Calculated properties

Task: estimate the PBEsol at r2SCAN's lattice result for P substituting for Si paired with Ti substituting for Hf (P_Si–Ti_Hf) in zircon-type hafnium(IV) silicate (defect charge -2, C1 point symmetry).
Answer: mean distance from P to 3 O neighbours (for the defect's P) 1.584 Å

Task: estimate the r2SCAN+rVV10 result for C substituting for Se (C_Se) in rhombohedral dibismuth triselenide (at the 6c position, 3 × Bi at ⟨d⟩ = 2.85 Å) (remark: this charge state isn't settled).
Answer: distance from the C atom to its nearest neighbour, Se (charge +6) 1.84 Å, displacement of the C atom from the lattice site (charge +6) 3.26 Å, distance from the C atom to its nearest neighbour, Se (charge +5) 1.86 Å, displacement of the C atom from the lattice site (charge +5) 2.55 Å, distance from the C atom to its nearest neighbour, Se (charge +4) 1.86 Å and displacement of the C atom from the lattice site (charge +4) 2.57 Å

Q: What does DD-PBE0 on HSE06 geometries give for W substituting for Hf paired with a Zr vacancy (W_Hf–V_Zr) in HfZrO4 (hafnium zirconate) [Pc] (polar orthorhombic phase, Hf and Zr in alternate (001) planes, charge -1, spin 1/2, about C1 symmetry, nucleus: Hf with 7 O at 2.01 to 2.29 Å, 2.12 Å from the atom with the most spin) (remark: this charge is never the stable one)?
A: The net spin on the atom (in its Voronoi cell) is -0.009 electrons.

Q: What does HSE06 on r2SCAN geometries give for an O atom (bonded to 4 Zn; 3.32 Å from the defect) at an O vacancy with one H 2.8 Å away (charge -1; as H on metal; the missing O was bonded to 3 Ga; the metals nearest to the vacant site are Ga at 1.5 Å, Ga at 1.6 Å, Ga at 2.5 Å, Zn at 3.3 Å and Zn at 3.7 Å) in amorphous GaZnO_x (Ga/Zn = 1/2) (remark: such values missed their lab check; a learned potential made the glass; metals trap two of the electrons, and in HSE06 such forms are almost never as stable as charge +1)?
A: The quadrupole coupling C_Q of ¹⁷O is -1.54 MHz.

Task: estimate the DFT (LDA) result for perovskite BaZrO3 with 4 Zr replaced by Hf in a supercell of 8 formula units (one stress-free SQS supercell, P2/m symmetry, a_pc ≤ b_pc ≤ c_pc) (remark: the same calculation in r2SCAN+rVV10 missed its lab check; its symmetry isn't settled).
Answer: soft-mode frequency along a 111 cm-1, soft-mode frequency along b 109 cm-1, soft-mode frequency along c 116 cm-1, soft-mode share of the ionic permittivity along a 0.29, soft-mode share of the ionic permittivity along b 0.32 and soft-mode share of the ionic permittivity along c 0.25

Q: What does binary-encounter-Bethe (BEB) theory on G0W0 levels//ωB97X-D3(BJ) give for gaseous CHF2CF2 (name: 1,1,2,2-tetrafluoroethyl radical) (remark: not checked against measurements)?
A: The total electron-impact ionization cross section at 12 eV is 0.0569 Å², the total electron-impact ionization cross section at 15 eV is 0.197 Å², the total electron-impact ionization cross section at 20 eV is 1.03 Å², the total electron-impact ionization cross section at 30 eV is 3.46 Å², the total electron-impact ionization cross section at 50 eV is 6.29 Å² and the total electron-impact ionization cross section at 70 eV is 7.53 Å².

Q: What does TASK on r2SCAN+rVV10 geometries give for a shorted capacitor of tetragonal (P4mm) PbTiO3 (001) on SrO-ended SrRuO3(001) and under SrO-ended SrMoO3(001) (17 cation planes thick, ending in TiO2, cubic perovskite SrRuO3 and cubic perovskite SrMoO3 strained to fit the film, abrupt single-domain model, polarized away from the top interface, reached by spontaneous reversal from the opposite polarity) (remark: the same calculation in HSE06 missed its lab check; carriers spilled into the film in r2SCAN+rVV10, so barriers and fields reflect a pinned band edge, not the interface)?
A: The electron barrier (interface that the polarization points away from) is 0.96 eV, the electron barrier (interface that the polarization points toward) is -0.34 eV, the hole barrier (interface that the polarization points away from) is 1.52 eV and the hole barrier (interface that the polarization points toward) is 2.82 eV.

Task: estimate the PBEsol on rescaled r2SCAN geometries result for a freestanding [100]-oriented nanowire, 0.47 nm in diameter, of Al3Zr (zirconium trialuminide) [I4/mmm] (D0₂₃-type, 4 atoms per period along the axis, Al3Zr, T = 300 K, I ∥ wire axis) (remark: not checked against measurements; functionals differ widely on its moments).
Answer: ballistic conductance (Fermi level shifted by -0.2 eV) 3.95 G₀, ballistic conductance (Fermi level shifted by -0.1 eV) 3.12 G₀, ballistic conductance (Fermi level shifted by +0.1 eV) 2.64 G₀ and ballistic conductance (Fermi level shifted by +0.2 eV) 1.83 G₀

Task: estimate the DFT-r2SCAN result for an In atom (bonded to 6 O; 2.88 Å from the defect) at an O vacancy (charge +2; the missing O was bonded to 4 In; nearest metals In at 2.0 Å, In at 2.5 Å, In at 2.9 Å, In at 3.0 Å and Zn at 3.2 Å) in amorphous InZnO_x (In/Zn = 5/1) (remark: not checked against measurements; a learned potential made the glass; includes a lasting rearrangement of the glass; without the cell's charged background, about 0.2 eV higher per unit of positive charge; with the core hole its sign may differ).
Answer: initial-state In 1s binding-energy shift (relative to its element's mean in the defect-free film) -0.27 eV and initial-state In 1s binding-energy shift (relative to the same atom without the defect) -0.37 eV

Task: estimate the RPBE result for RhSi [P213] (B20 structure, in tension along [100], other stresses relaxed).
Answer: true tensile stress (at 6.2% tensile strain) 5.21 GPa and true tensile stress (at 7.5% tensile strain) 4.93 GPa

Task: estimate the r2SCAN on HSE06 geometries result for F substituting for O paired with Zr substituting for Hf (F_O–Zr_Hf) in m-hafnium(IV) oxide (charge 0, spin 1/2, on the O site with 3 Hf at a mean 2.08 Å, about C1 symmetry, nucleus: Hf with 7 O at 2.04 to 2.25 Å, 5.79 Å from the atom with the most spin).
Answer: net spin on the atom (in its Voronoi cell) 0.004 electrons

Q: What does ωB97M-V/SMD//B3LYP-D4 give for the aqueous cleavage of the Si-Si bond of SiF3-SiH2CH3 (a cluster model of carbon-doped silicon) by HF (3 additional explicit water molecules, 1 M etchant, associative mechanism) (remark: this method missed its lab check)?
A: The Gibbs energy of the reactant complex relative to the separated reactants (25 °C) is 25.1 kJ/mol, the Gibbs energy of the first transition state relative to the separated reactants (Si-F forms and H transfer, 25 °C) is 25.7 kJ/mol, the Gibbs energy of the intermediate relative to the separated reactants (adduct, 25 °C) is 14.0 kJ/mol, the Gibbs energy of the second transition state relative to the separated reactants (Si-Si breaks and 2 H transfers, 25 °C) is 127.7 kJ/mol and the Gibbs energy of the product complex relative to the separated reactants (25 °C) is -106.8 kJ/mol.

Q: What does DFT-PBEsol give for the band of the Si-Si stretch of SiH bonded to two Cl and Si (mixed with the symmetric Si-Cl stretch of Cl bonded to Si; motion of the slab's own bonds; one mode per cell) at the reacting site after the step SiH2Cl2(g) → SiHCl2* + H* (at the two atoms of one dimer (bare Si and bare Si)) on clean 2×1-reconstructed Si0.75Ge0.25(001) surface (2.4 nm² supercell) (remark: the product may have lower forms)?
A: The harmonic wavenumber is 436 cm-1.

Q: What does HSE06-D3(BJ)//r2SCAN+rVV10 give for the reaction Hf* + 4 F* + 3 Si(CH3)3(OCH3)(g) → Hf vacancy + HfF(OCH3)3(g) + 3 SiF(CH3)3(g) at a top Hf atom (originally bonded to 6 F) on HfF4 (-111) (surface unit cell of 1.78 nm²) (remark: r2SCAN+rVV10 missed its lab check on which materials etch)?
A: The overall reaction energy per atom removed is 2.45 eV.

Task: estimate the r2SCAN on r2SCAN+rVV10 geometries result for a surface O atom (bonded to H and Zn, and to Mg of the adsorbate; 0.1 Å above the adsorbate-free surface's top heavy atom) beside the adsorbed product of the step O-H* + MgCp2 → O-Mg(C5H5)* + CpH on hydroxylated wurtzite ZnO(10-10), with 3.0 terminal OH, 3.0 bridging OH and 3.0 H2O per nm² (coverage 0.75 per nm²) (remark: the product may have lower forms).
Answer: Bader charge of O (ground state) -1.36 e and Bader charge of O (with the core hole, counting its charge) -0.82 e

Q: What does DFT-HSE06 give for Mn substituting for Ge (Mn_Ge) in rutile germanium(IV) oxide [P4_2/mnm] (charge 0, spin 3/2, about D2h symmetry, nucleus: O with 3 Ge at 1.88 to 1.91 Å, 3.93 Å from the atom with the most spin, mean of 8 alike)?
A: The principal ¹⁷O hyperfine value (smallest in size) is -0.06 MHz, the principal ¹⁷O hyperfine value (middle in size) is -0.09 MHz, the principal ¹⁷O hyperfine value (largest in size) is -0.79 MHz and the core-polarization part of the isotropic ¹⁷O hyperfine coupling is 0.05 MHz.

Q: What does DFT-r2SCAN give for an O atom (bonded to 2 In and 3 Zn; 2.79 Å from the defect) at an O vacancy with one H 2.4 Å away (charge -1; as H on metal; the missing O was bonded to 1 In and 2 Zn; the metals nearest to the vacant site are Zn at 1.5 Å, Zn at 1.6 Å, In at 2.4 Å, Zn at 2.8 Å and Zn at 2.9 Å) in amorphous multicomponent oxide with In, Ga and Zn cations in a mole ratio of 5:1:6 (remark: not checked against measurements; a learned potential made the glass; it may ionize in a larger cell; metals trap two of the electrons, and in HSE06 such forms are almost never as stable as charge +1; without the cell's charged background, about 0.2 eV higher per unit of positive charge; with the core hole its sign may differ)?
A: The initial-state O 1s binding-energy shift (relative to its element's mean in the defect-free film) is 0.00 eV and the initial-state O 1s binding-energy shift (relative to the same atom without the defect) is -0.07 eV.

Task: estimate the PBEsol ΔSCF on r2SCAN geometries result for Sc substituting for Ga paired with Si substituting for Ga (Sc_Ga–Si_Ga) in hexagonal gallium mononitride (charge +1, atom: Sc with 4 N at 2.04 to 2.12 Å, part of the defect) (remark: such values missed their lab check, which had only other elements).
Answer: core-level Sc 2p binding-energy shift (relative to Sc on Ga's site at charge 0) 0.54 eV

Task: estimate the r2SCAN+rVV10 result for the reaction O-H* + O-SiI3* → (O)2SiI2* + HI (later ligand exchange; following O-H* + SiI4 → O-SiI3* + HI; the grafted Si is bonded to one O of the surface) on OH-covered a-SiO2 with 4.1 OH nm⁻² (surface cell area 1.45 nm²) (remark: one patch of a glass that a learned potential made).
Answer: zero-point correction to the activation barrier -0.04 eV and zero-point correction to the reaction energy (to the separated products) -0.14 eV

Q: What does DD-r2SCAN give for a Zr self-interstitial (Zr_i) in monoclinic zirconium(IV) oxide (overall spin moment 1 μB when the defect charge is +1, 0 μB when it is 0) (remark: the host also self-traps holes; such values missed their lab check)?
A: The vertical emission energy if radiative (hole capture at charge 0) is 4.41 eV and the vertical photoionization energy (hole release from charge +1) is 5.67 eV.

Q: What does DFT-r2SCAN give for B trapped at a vacancy of Zr in ZrSi2 [Cmcm] (B next to 3 Si and 1 Zr, host Si displaced off the lattice sites, including the vacancy's formation, B taken from α-rhombohedral B, removed Zr referred to the pure element) (remark: not checked against measurements)?
A: The solution energy (without zero-point energy) is 4.65 eV.

Q: What does PBEsol on r2SCAN+rVV10 geometries give for perovskite-type SrHfO3 co-doped on the Hf sublattice with 1 Zn and 2 Ta per 8 formula units (stress-free P-1 structure, most stable ordering found, pseudocubic frame with a ≤ b ≤ c) (remark: not checked against measurements)?
A: The mean Born effective charge of O along a is -2.74 e, the mean Born effective charge of O along b is -2.72 e and the mean Born effective charge of O along c is -2.73 e.

Q: What does r2SCAN ΔSCF on r2SCAN+rVV10 geometries give for a C atom (bonded to O and Co, and to Ta of the surface; one of 4 alike) of intact adsorbed dicobalt hexacarbonyl tert-butylacetylene on bare cubic TaN(100), distorted (coverage 0.65 per nm²) (remark: its lab check passed, but had no case like this; the thin slab distorts; the surface is metastable, as it has a lower form; a lower magnetic state wasn't used; partly dissociated, with a bond stretched by over 18%; the slab is probably too thin, so it may be 0.4 eV off)?
A: The core-level C 1s binding energy (from the Fermi level, calibrated to one measured line) is 285.02 eV.

Q: What does PBEsol on HSE06 geometries give for an O vacancy with added H (charge -1; 0.3 Å into the amorphous SiO2 from the interface; nearest its centre are H at 0.0 Å, Si at 1.6 Å and Hf at 2.1 Å) in a stack of o-Hf0.5Zr0.5O2(100)/a-SiO2 heterostructure (remark: atoms' shifts narrowly missed their lab check; one small model of the interface; the alloy is an ordered stand-in; atoms move off their sites)?
A: The initial-state O 1s binding-energy shift caused by the defect (one atom 3.7 Å from the defect's centre) is -0.15 eV, the initial-state Si 2p binding-energy shift caused by the defect (one atom 3.8 Å from the defect's centre) is -0.20 eV, the initial-state O 1s binding-energy shift caused by the defect (one atom 3.8 Å from the defect's centre) is -0.09 eV and the initial-state O 1s binding-energy shift caused by the defect (one atom 3.9 Å from the defect's centre) is -0.22 eV.

Q: What does r2SCAN+rVV10 give for one N2 molecule on free-standing monolayer h-BN with a 13-atom hole (the three rings about one B) whose 9 rim atoms each carry one H (at the physisorption minimum)?
A: The distance of its centre of mass from the sheet's mid-plane is 1.05 Å, the lateral distance of its centre of mass from the defect's centre is 0.08 Å, the acute angle between the molecule's axis and the sheet's normal is 44 degrees, the Bader charge of the molecule is 0.00 e, the shortest distance from the molecule's N to the sheet's H is 2.70 Å and the N-N bond length in the molecule is 1.099 Å.

Q: What does G0W0@ωB97X-D3(BJ)//ωB97X-D3(BJ) give for gaseous SbMe (name: methylantimony) (remark: not checked against measurements)?
A: The binding energy of occupied level 1 (counted from the highest, with levels of like energy grouped) is 8.3 eV, the binding energy of occupied level 2 (counted from the highest, with levels of like energy grouped) is 9.9 eV, the binding energy of occupied level 3 (counted from the highest, with levels of like energy grouped) is 10.5 eV, the binding energy of occupied level 4 (counted from the highest, with levels of like energy grouped) is 14.4 eV, the binding energy of occupied level 5 (counted from the highest, with levels of like energy grouped) is 15.3 eV and the binding energy of occupied level 6 (counted from the highest, with levels of like energy grouped) is 16.8 eV.

Task: estimate the DFT-HSE06 result for a Si vacancy near the nitrided SiO2/4H-SiC interfaces on both polar faces (3.8 Å into the 4H-SiC from interface 2, the C face, (000-1), of 4H-SiC against nitrided SiO2, at a site bonded to 4 C) (remark: one site in one model; the defect moves or rebonds away from this site; its rebonding leaves an atom further out short of a bond; this method missed its lab check).
Answer: vertical level above valence band of 4H-SiC (charge +2 to +1) 1.58 eV, relaxation energy after the vertical transition (charge +2 to +1) 0.36 eV, vertical level above valence band of 4H-SiC (charge +1 to +2) 0.85 eV, relaxation energy after the vertical transition (charge +1 to +2) 0.37 eV and mass-weighted displacement ΔQ between the charge states (+2/+1) 0.7 amu^½ Å

Q: What does LAK on r2SCAN geometries give for Na-substituted ZnTe (F-43m, 3.12% Na occupancy on the Zn site, 5.6×10²⁰ cm⁻³) (ordered doping with neutral centers, lattice parameters constrained to undoped r2SCAN+rVV10 values, excluding spin-orbit coupling) (remark: not checked against measurements)?
A: The Fermi level below the valence band edge (undoped host with as many holes in jellium) is 0.161 eV.

Q: What does DFT-HSE06 give for Mg substituting for In paired with a P antisite on the In site (Mg_In–P_In) in cubic indium monophosphide [F-43m] (charge 0, spin 1/2, about C1 symmetry, nucleus: Mg with 4 P at 2.50 to 2.64 Å, part of the defect, 4.78 Å from the atom with the most spin) (remark: the isotropic part lacks core polarization)?
A: The principal ²⁵Mg hyperfine value (smallest in size) is 0.28 MHz, the principal ²⁵Mg hyperfine value (middle in size) is 0.35 MHz and the principal ²⁵Mg hyperfine value (largest in size) is 0.38 MHz.

Q: What does r2SCAN+rVV10 give for the short-circuited Nb/o-Hf0.5Zr0.5O2/Nb heterostructure (polar Pca2_1 phase, all layers (001)-oriented) (8 cation planes thick, ordered alloy, bcc Nb strained to fit the film, abrupt single-domain model, polarization counted from cubic fluorite, planes counted from the interface that the polarization points away from) (remark: not checked against measurements)?
A: The out-of-plane polar cation-anion offset in cation plane 2 is 0.26 Å, the out-of-plane polar cation-anion offset in cation plane 3 is 0.27 Å, the out-of-plane polar cation-anion offset in cation plane 4 is 0.27 Å, the out-of-plane polar cation-anion offset in cation plane 5 is 0.28 Å, the out-of-plane polar cation-anion offset in cation plane 6 is 0.28 Å and the out-of-plane polar cation-anion offset in cation plane 7 is 0.28 Å.

Task: estimate the ωB97M-V//ωB97X-D3(BJ) result for the gas-phase dissociation ScH(NMe2)2 → Sc(NMe2)2 + H (remark: not checked against measurements).
Answer: bond dissociation energy at 0 K 3.28 eV

Q: What does r2SCAN+rVV10 give for polar orthorhombic (Pca21) HfO2 with Y on 12.5% of the cation sites and Mo on 6.25% of the cation sites (stress-free, one quasi-random Hf26Y4Mo2O64 cell, uniform polarization reversal with the polar and spacer layers swapping roles) (remark: not checked against measurements; another path to the same state is lower)?
A: The switching barrier is 73.2 meV per formula unit.